[HSE06+D3(BJ)] trigonal ordered AgGaSe1.75Te0.25 [#156]: calculated band gap = 0.0 eV
[HSE] trigonal ordered SnS1.5Te0.5 [#156]: calculated band gap = 0.0 eV
[HSE12s] trigonal Cd2ZnS2Te [#156], +1.5% [1-100] uniaxial strain: calculated band gap = 0.5 eV
[HSE06+D3] rhombohedral ordered Sb2S0.5Se1.5Te [#160], (0001)-plane biaxial strain: -1%: calculated band gap = 0.7 eV
[r²SCANh] C14H10 [P21]: calculated band gap = 3.6 eV
[BEEF-vdW] monoclinic Y2Mo2C3 [#12]: calculated band gap = 0.0 eV
[HSE] TlNO2 [P3121], +2.4% biaxial strain in the (0001) plane: calculated band gap = 3.3 eV
[HSE12s+SOC] monoclinic Sc6Bi2SbTe3 [#12], (001)-plane biaxial strain: -4.5%: calculated band gap = 0.0 eV
[r²SCANh] orthorhombic FeTeMoO6 [#18] (remark: not the ground state): calculated band gap = 1.3 eV
[HSE] tetragonal Be2Mg3SSe4 [#119]: calculated band gap = 3.7 eV
[HSE] tetragonal Rb2MoOCl5 [#107], (110)-plane biaxial strain: +1%: calculated band gap = 2.7 eV
[HSE] orthorhombic In3GaAl2Sb6 [#25]: calculated band gap = 0.9 eV
[r²SCANh] monoclinic Pb2SnZnS4 [#6]: calculated band gap = 2.0 eV
[MS0] hexagonal Na2AgAuSe2 [#187], at the lattice parameters of Na2AgAuTe2: calculated band gap = 0.0 eV
[HSE12s] NbMoAs4 [P2/m]: calculated band gap = 0.0 eV
[r²SCAN] rhombohedral CoPdN3 [#161]: calculated band gap = 0.0 eV